crystal, symmetry, system, method, remark, result
orthorhombic disilicon dinitride oxide (Si₂N₂O), Cmc2₁, pair made of a N monovacancy and a Si monovacancy (V_N–V_Si), HSE, v_N–v_Si(-3) can rearrange into a lower defect; v_N–v_Si(-3) may not be converged; v_N–v_Si can rearrange into a lower defect; v_N can rearrange into a lower defect; the host may rearrange around v_Si(-2); v_Si can rearrange into a lower defect, binding energy (positive if they attract) (v_N(-1) + v_Si(-2) → v_N–v_Si(-3)) 5.06 eV
cubic intermetallic YbRh₂(100), Fd3̄m, terminated by a half layer of Rh over Yb, r²SCAN, -, moment within spheres of topmost atoms (Yb) 0.33 μB
ZnMo2O7, P21, Mo on Zn's site, r²SCAN with HSE06 band edges, -, zero phonon line (hole capture at charge +1) 2.63 eV; relaxation energy (hole capture at charge +1) 0.85 eV; mean phonon energy (hole capture at charge +1) 66 meV; classical barrier to nonradiative capture (hole capture at charge +1) 0.93 eV; emission peak if radiative (hole capture at charge +1) 1.78 eV; emission width at 300 K (hole capture at charge +1) 0.60 eV
trigonal SrCa₂P₂ (strontium calcium phosphide), P3̄m1, "Nd-for-Ca substitution (Nd_Ca), at the allowed chemical potentials that minimize its formation energy", r²SCAN+rVV10 with HSE06 band edges, further charges may be stable, formation energy with Fermi level in mid gap 0.03 eV
MgMoN2, P63/mmc, "(0001) surface, ending in half a plane of Mg over N", r²SCAN, -, tensile surface stress averaged over directions -0.6 N/m
příbramite (CuSbSe2), Pnma, "Cr on Cu's site, in the growth that favours it most", r²SCAN+rVV10 with HSE06 band edges, -, formation energy with Fermi level in mid gap 1.61 eV
orthorhombic calcium thioaluminate (CaAl₂S₄), Fddd, "neutral S monovacancy (V_S), 32h site at (0.0, 0.34, 0.5), S-rich conditions", r²SCAN, -, defect formation energy 3.45 eV
orthorhombic Ba1 N2 Si1(021), Cmce, "terminated by SiN₂ over Ba, from the bulk band edges", HSE, -, ionization potential 4.32 eV
rhombohedral LaAu₃F₁₂ (lanthanum gold fluoride), R3̄c, -, r²SCAN, -, energy above hull 0.0 meV/atom; cohesive energy 3.57 eV/atom; density 5.98 g/cm³; formation energy with spin-orbit coupling -2.043 eV/atom
Cd(CH4N2S)2(SCN)2·2H2O, P-1, Gd on Cd's site, DD-RSH-CAM, 4f levels left out, transition level above valence band (+1/-1) 3.68 eV; transition level below conduction band (+1/-1) 2.78 eV
double perovskite La₂ZnPtO₆, -, La monovacancy (V_La), r²SCAN with HSE06 band edges, further charges may be stable, unpaired electrons (charge -2) 1; unpaired electrons (charge -3) 0.00
tetragonal lanthanum vanadate(100), I4₁/amd, terminated by O over LaVO₂, r²SCAN, -, surface energy 0.52 J/m²
Dy2O3, P-3m1, "O vacancy, site 1a at 0 0 0, in the growth that favours it most", r²SCAN with HSE06 band edges, further charges may be stable, formation energy with Fermi level in mid gap -2.32 eV
triclinic C₁₂H₁₂BN₈Tl(100), P1̄, "terminated by Tl over H, from the bulk band edges", r²SCAN+rVV10, -, ionization potential 5.38 eV
Co0.746Pt0.254, Fm-3m, random alloy, r²SCAN, -, mean sizes of spin moments in atomic spheres (Co) 2.04 μB; mean sizes of spin moments in atomic spheres (Pt) 0.35 μB
monoclinic ScWN₃ (scandium tungsten nitride), P2₁/m, N self-interstitial (Nᵢ), r²SCAN with HSE06 band edges, further charges may be stable, unpaired electrons (charge +3) 0.00; unpaired electrons (charge +1) 0.00; unpaired electrons (charge 0) 1; unpaired electrons (charge -1) 0.00; unpaired electrons (charge -3) 0.00